Simulation summary

When SnSiC3 (R-3m, #166) (with the lattice vectors of GeSiC3) is calculated with SCAN, the density of states within about 0.2 eV of the Fermi level is 0.110 states/eV per atom.
When Cu3Si (I4/mmm) is calculated with HSE06 hybrid DFT, the density of states within about 0.2 eV of the Fermi level is 0.185 states/eV per atom and the mean Fermi velocity is 11.14 10⁵ m/s.
We ran TASK on Ag3BiS4 (C2/m) (on the lattice of Ag3BiSe4) and found that its density of states within about 0.2 eV of the Fermi level is 0.346 states/eV per atom.
When white tin (Sn) (uniaxial [001] strain of +1%, laterally clamped) is calculated with SCAN, the density of states within about 0.2 eV of the Fermi level is 0.457 states/eV per atom, the mean Fermi velocity is 13.15 10⁵ m/s, the energy relative to the unstrained cell is 0.760 meV/atom and the uniaxial stress, positive in tension is 0.874 GPa.
When Ag2AuIn (F-43m, #216) is calculated with PBEsol+D3, the density of states within about 0.2 eV of the Fermi level is 0.274 states/eV per atom.
When LaPtIn3 (I4mm, #107) is calculated with r2SCAN+D3(BJ)-ATM+SOC, the density of states within about 0.2 eV of the Fermi level is 0.463 states/eV per atom.
We ran vdW-DF2 on Mg2Y3Ag (P4/mmm, #123) (with the lattice vectors of Mg2Sc3Ag) and found that its density of states within about 0.2 eV of the Fermi level is 0.885 states/eV per atom.
When MoPd3 (R-3m, #166) ([1-100], [11-20] shear strain component = +6.75%) is calculated with r2SCAN+rVV10, the density of states within about 0.2 eV of the Fermi level is 0.912 states/eV per atom, the mean Fermi velocity is 4.321 10⁵ m/s, the energy relative to the unstrained cell is 9.573 meV/atom and the shear stress is 3.461 GPa.
We ran r2SCAN+rVV10 on RuAgO3 (Pmmm, #47) and found that its density of states within about 0.2 eV of the Fermi level is 0.497 states/eV per atom.
When CrTiCN (R3m, #160) (under 7.5 GPa) is calculated with OFR2, the density of states within about 0.2 eV of the Fermi level is 0.496 states/eV per atom, the mean Fermi velocity is 3.451 10⁵ m/s, the spin polarisation near the Fermi level is 42.26 % and the largest spin moment on one atom is 2.222 μB.
When PdCu3 (P63/mmc, #194) is calculated with mBEEF, the density of states within about 0.2 eV of the Fermi level is 0.327 states/eV per atom.
We ran DFT-LDA on Hf2ZrN (Immm, #71) and found that its density of states within about 0.2 eV of the Fermi level is 0.696 states/eV per atom and its mean Fermi velocity is 3.019 10⁵ m/s.
We ran r2SCAN meta-GGA on CaCu2O3 (Cmmm, #65) and found that its density of states within about 0.2 eV of the Fermi level is 0.326 states/eV per atom.
We ran HSEsol+SOC on InSnSb (P63mc, #186) (-1.2% uniaxial strain parallel to [0001]) (remark: doubtful) and found that its density of states within about 0.2 eV of the Fermi level is 0.340 states/eV per atom.
We ran rSCAN on MnPd2Ga (Fm-3m, #225) and found that its density of states within about 0.2 eV of the Fermi level is 0.430 states/eV per atom, its mean Fermi velocity is 7.645 10⁵ m/s, its spin polarisation near the Fermi level is -18.17 % and its largest spin moment on one atom is 4.091 μB.
When Au2AgSn3In2 (C222, #21) (with the lattice vectors of Au2Ni3AgIn2) is calculated with optB88-vdW, the density of states within about 0.2 eV of the Fermi level is 0.327 states/eV per atom.
When LaCuSi (P63/mmc, #194) (-1.5% uniaxial strain parallel to [11-20]) is calculated with r2SCAN meta-GGA, the density of states within about 0.2 eV of the Fermi level is 0.456 states/eV per atom, the energy relative to the unstrained cell is 2.162 meV/atom and the uniaxial stress, positive in tension is -1.967 GPa.
When Ba4Pt (Pm-3m, #221) is calculated with r2SCAN+D3(BJ)-ATM, the density of states within about 0.2 eV of the Fermi level is 0.746 states/eV per atom.
We ran r2SCAN meta-GGA on Sc3CuGaAl2Ge2 (Amm2) and found that its density of states within about 0.2 eV of the Fermi level is 0.468 states/eV per atom.
When BaHfAs2 (R-3m, #166) is calculated with AM05, the density of states within about 0.2 eV of the Fermi level is 0.185 states/eV per atom and the mean Fermi velocity is 5.519 10⁵ m/s.
When ZrCuSn (P63/mmc, #194) is calculated with HSE06 hybrid DFT, the density of states within about 0.2 eV of the Fermi level is 0.340 states/eV per atom.
We ran r2SCAN meta-GGA on BaHfSb2 (R-3m, #166) (with the lattice vectors of BaHfAs2) and found that its density of states within about 0.2 eV of the Fermi level is 0.189 states/eV per atom and its mean Fermi velocity is 7.138 10⁵ m/s.
We ran r2SCAN meta-GGA on TaV2MoS6 (R3, #146) (under 5 GPa) and found that its density of states within about 0.2 eV of the Fermi level is 0.714 states/eV per atom.
When ZrV3 (Fm-3m, #225) (with the lattice vectors of TiV3) is calculated with r2SCAN+SOC, the density of states within about 0.2 eV of the Fermi level is 1.426 states/eV per atom and the mean Fermi velocity is 3.795 10⁵ m/s.